Calculated properties

the gas-phase reaction Hf(MeCp)2Me(OMe) + H2O → Hf(MeCp)Me(OH)(OMe) + MeCpH was studied in ωB97M-V//PBE0-D3(BJ) (remark: not checked against measurements), where its heat of reaction at 298 K (ΔH, negative if exothermic) equals 13.1 kJ mol⁻¹, its reaction Gibbs free energy at 298 K and 1 bar equals -6 kJ mol⁻¹, its reaction Gibbs free energy at 500 K and 1 bar equals -20 kJ mol⁻¹ and its reaction Gibbs free energy at 700 K and 1 bar equals -33 kJ mol⁻¹.

Within ωB97M-V//PBE0-D3(BJ), the gas-phase reaction TiHI3 → TiI2 + HI (remark: not checked against measurements; unsure, as CCSD(T) disagrees) is found to have a heat of reaction at 298 K (ΔH, negative if exothermic) of 156.4 kJ mol⁻¹, a reaction Gibbs free energy at 298 K and 1 bar of 111 kJ mol⁻¹, a reaction Gibbs free energy at 500 K and 1 bar of 80 kJ mol⁻¹ and a reaction Gibbs free energy at 700 K and 1 bar of 49 kJ mol⁻¹.

Within r2SCAN-D4//ωB97X-D3(BJ), the silyl-transfer reaction InCl3 + Si2H6 → In(SiH3)Cl2 + SiH3Cl in the gas phase (remark: not checked against measurements) is found to have a heat of reaction ΔH at 298 K of -33.7 kJ mol⁻¹.

the gas-phase reaction Co(CO)3(NO) → Co(CO)2(NO) + CO was studied in PBE0-D3(BJ) (remark: the same calculation in ωB97M-V missed its lab check), where its ΔH_rxn at 298 K equals 143.3 kJ mol⁻¹ and its ΔS_rxn (298 K, 1 bar) equals 167 J/(mol K).

Within PBE0-D3(BJ), the gas-phase reaction Zr(NHMe)4 → ZrH(NHMe)3 + HN=CH2 (remark: not checked against measurements) is found to have a heat of reaction at 298 K (ΔH, negative if exothermic) of 211.3 kJ mol⁻¹ and a ΔS_rxn at 298 K and 1 bar of 148 J/(mol K).

Within PBE0-D3(BJ)//ωB97X-D3(BJ), the silyl-transfer reaction MoBr4 + SiH4 → Mo(SiH3)Br3 + HBr in the gas phase (remark: not checked against measurements) is found to have a heat of reaction ΔH at 298 K of 86.8 kJ mol⁻¹.

the gas-phase reaction Al(iPr)3 + H2O → Al(iPr)2(OH) + C3H8 was studied in ωB97M-V//PBE0-D3(BJ) (remark: not checked against measurements), where its heat of reaction at 298 K (ΔH, negative if exothermic) equals -160.4 kJ mol⁻¹, its reaction Gibbs free energy at 298 K and 1 bar equals -164 kJ mol⁻¹, its reaction Gibbs free energy at 500 K and 1 bar equals -168 kJ mol⁻¹ and its reaction Gibbs free energy at 700 K and 1 bar equals -172 kJ mol⁻¹.

the exchange reaction SiH2Cl2(g) + AlI3(g) → SiHCl2I(g) + AlHI2(g) was studied in PW6B95-D3(BJ)//ωB97X-D3(BJ) (remark: not checked against measurements), where its heat of reaction ΔH at 298 K equals 64.6 kJ mol⁻¹.

Within ωB97M(2)//PBE0-D3(BJ), the gas-phase reaction Al(CH3)ClF → AlCl + CH3F (remark: not checked against measurements) is found to have a ΔH_rxn at 298 K of 334.2 kJ mol⁻¹.

the gas-phase reaction PbEt4 → PbHEt3 + C2H4 was studied in r2SCAN-D4//PBE0-D3(BJ) (remark: not checked against measurements), where its heat of reaction at 298 K (ΔH, negative if exothermic) equals 104.6 kJ mol⁻¹.

the gas-phase reaction HfCl4 + cyclo[OSiH2OSiH2OSiH2OSiH2] → Hf(OSiH2OSiH2OSiH2OSiH2Cl)Cl3 (second reactant: a molecular model of a siloxane ring of four Si; surface modeled: silica) was studied in PBE0-D3(BJ)//ωB97X-D3(BJ) (remark: not checked against measurements; the new group bends back onto the metal, which a surface may not allow), where its heat of reaction ΔH at 298 K equals -25.2 kJ mol⁻¹.

the gas-phase reaction Zn(C2H5)Br → ZnBr + C2H5 was studied in CCSD(T)//PBE0-D3(BJ) (remark: not checked against measurements), where its ΔH_rxn at 298 K equals 301.5 kJ mol⁻¹.

the gas-phase reaction Ru(chd)(CO)3 → Ru(CO)3 + chd (chd: 1,3-cyclohexadiene) was studied in r2SCAN+rVV10//PBE0-D3(BJ) (remark: not checked against measurements), where its ΔH_rxn at 298 K equals 279.6 kJ mol⁻¹.

the gas-phase reaction Pt(acac)2 + H2 → PtH(acac) + Hacac (acac: acetylacetonato) was studied in r2SCAN-D4//PBE0-D3(BJ) (remark: not checked against measurements), where its heat of reaction at 298 K (ΔH, negative if exothermic) equals 176.4 kJ mol⁻¹.

the gas-phase reaction Ge2H6 + HF → GeH2(GeH3)F + H2 was studied in ωB97M-V//PBE0-D3(BJ), where its heat of reaction at 298 K (ΔH, negative if exothermic) equals -36.1 kJ mol⁻¹, its reaction Gibbs free energy at 298 K and 1 bar equals -34 kJ mol⁻¹, its reaction Gibbs free energy at 500 K and 1 bar equals -33 kJ mol⁻¹ and its reaction Gibbs free energy at 700 K and 1 bar equals -32 kJ mol⁻¹.

the exchange reaction WOCl4(g) + AlH3(g) → WH(O)Cl3(g) + AlH2Cl(g) was studied in r2SCAN-D4//ωB97X-D3(BJ) (remark: not checked against measurements), where its heat of reaction ΔH at 298 K equals -79.9 kJ mol⁻¹.

the gas-phase reaction cyclo[C(CCH)CHCHCHCHCH] → cyclo[C(CCH)CHCCHCHCH] + H was studied in PBE0-D3(BJ), where its ΔH_rxn at 298 K equals 458.0 kJ mol⁻¹ and its ΔS_rxn (298 K, 1 bar) equals 126 J/(mol K).

Within ωB97M-V//PBE0-D3(BJ), the gas-phase reaction TiCp(OiPr)3 → TiCpH(OiPr)2 + Me2CO (remark: not checked against measurements) is found to have a heat of reaction at 298 K (ΔH, negative if exothermic) of 170.6 kJ mol⁻¹, a reaction Gibbs free energy at 298 K and 1 bar of 115 kJ mol⁻¹, a reaction Gibbs free energy at 500 K and 1 bar of 77 kJ mol⁻¹ and a reaction Gibbs free energy at 700 K and 1 bar of 38 kJ mol⁻¹.

Within PBE0-D3(BJ), the gas-phase reaction CHCOH → CHCO + H is found to have a ΔH_rxn at 298 K of 276.0 kJ mol⁻¹ and a ΔS_rxn (298 K, 1 bar) of 114 J/(mol K).

the bimolecular gas-phase abstraction step CH3 + RhCl(CO)2 → CH3Cl + Rh(CO)2 was studied in ωB97M-V//ωB97X-D3(BJ) (remark: this method missed its lab check on transition metals' reaction enthalpies), where its heat of reaction ΔH at 298 K equals -3.1 kJ mol⁻¹, its ΔG of reaction at 100 °C and 1 bar equals -1.8 kJ mol⁻¹, its ΔG of reaction at 200 °C and 1 bar equals -0.9 kJ mol⁻¹, its ΔG of reaction at 300 °C and 1 bar equals 0.1 kJ mol⁻¹ and its ΔG of reaction at 400 °C and 1 bar equals 1.4 kJ mol⁻¹.

Within ωB97M-V//PBE0-D3(BJ), the gas-phase reaction SiHMe(OEt)2 + HF → SiHF(OEt)2 + CH4 is found to have a heat of reaction at 298 K (ΔH, negative if exothermic) of -152.6 kJ mol⁻¹, a reaction Gibbs free energy at 298 K and 1 bar of -153 kJ mol⁻¹, a reaction Gibbs free energy at 500 K and 1 bar of -152 kJ mol⁻¹ and a reaction Gibbs free energy at 700 K and 1 bar of -149 kJ mol⁻¹.

Within PBE0-D3(BJ)//ωB97X-D3(BJ) (ωB97X-V for some structures), the gas-phase oxidative addition MoCp(CO)(NO) + SiH4 → MoH(SiH3)Cp(CO)(NO) (remark: the same calculation in ωB97M-V missed its lab check on transition metals' reaction enthalpies; the bond is only partly broken in the product) is found to have a heat of reaction ΔH at 298 K of -156.1 kJ mol⁻¹.

the exchange reaction CuI(g) + AlCl3(g) → CuCl(g) + AlCl2I(g) was studied in r2SCAN-D4//ωB97X-D3(BJ) (remark: not checked against measurements), where its heat of reaction ΔH at 298 K equals 55.1 kJ mol⁻¹.

Within PBE0-D3(BJ)//ωB97X-D3(BJ), the gas-phase reaction BCl3 + HCOOH → BCl2OCHO + HCl is found to have a heat of reaction ΔH at 298 K of -9.4 kJ mol⁻¹.

Within ωB97M-V//ωB97X-D3(BJ), the gas-phase ligand exchange Rh(CH2CHCH2)3 + Al(CH3)3 → Rh(CH2CHCH2)2(CH3) + Al(CH2CHCH2)(CH3)2 (remark: not checked against measurements) is found to have a heat of reaction ΔH at 298 K of 72.6 kJ mol⁻¹, a ΔG of reaction at 100 °C and 1 bar of 65.7 kJ mol⁻¹, a ΔG of reaction at 200 °C and 1 bar of 63.6 kJ mol⁻¹, a ΔG of reaction at 300 °C and 1 bar of 61.5 kJ mol⁻¹ and a ΔG of reaction at 400 °C and 1 bar of 59.3 kJ mol⁻¹.

Within r2SCAN-D4//PBE0-D3(BJ), the gas-phase reaction Ir(acac)(cod) → Ir(cyclo[CH2CH2CHCHCH2CHCHCH])(acac) + H (acac: acetylacetonate, cod: 1,5-cyclooctadiene) (remark: not checked against measurements) is found to have a ΔH_rxn at 298 K of 357.4 kJ mol⁻¹.

Within CCSD(T)//PBE0-D3(BJ), the gas-phase reaction MoCpMe(CO)3 + SiH4 → MoCpH(CO)3 + SiH3Me (remark: not checked against measurements) is found to have a heat of reaction at 298 K (ΔH, negative if exothermic) of -71.3 kJ mol⁻¹.

the gas-phase reaction CH3N(CH3)CHCHN(CH3)CH3 → 2 CH3N(CH)CH3 was studied in r2SCAN-D4//PBE0-D3(BJ) (remark: not checked against measurements), where its ΔH_rxn at 298 K equals 376.1 kJ mol⁻¹.

the gas-phase reaction TiCp2Cl2 + HF → TiCp2FCl + HCl was studied in ωB97M-V//PBE0-D3(BJ) (remark: not checked against measurements), where its heat of reaction at 298 K (ΔH, negative if exothermic) equals -13.4 kJ mol⁻¹, its reaction Gibbs free energy at 298 K and 1 bar equals -17 kJ mol⁻¹, its reaction Gibbs free energy at 500 K and 1 bar equals -19 kJ mol⁻¹ and its reaction Gibbs free energy at 700 K and 1 bar equals -21 kJ mol⁻¹.

the gas-phase reaction Ba(hfac)2 + H2O → Ba(OH)(hfac) + Hhfac (hfac: hexafluoroacetylacetonato) was studied in ωB97M(2)//PBE0-D3(BJ) (remark: not checked against measurements), where its heat of reaction at 298 K (ΔH, negative if exothermic) equals 134.6 kJ mol⁻¹.

Within PW6B95-D3(BJ)//ωB97X-D3(BJ), the insertion MoOCl3(g) + SiH2(g) → MoO(SiH2Cl)Cl2(g) (remark: the same calculation in ωB97M-V missed its lab check on transition metals' reaction enthalpies) is found to have a heat of reaction ΔH at 298 K of -260.4 kJ mol⁻¹.

Within CCSD(T)//PBE0-D3(BJ), the gas-phase reaction SiHMe3 → SiMe2 + CH4 is found to have a heat of reaction at 298 K (ΔH, negative if exothermic) of 218.8 kJ mol⁻¹.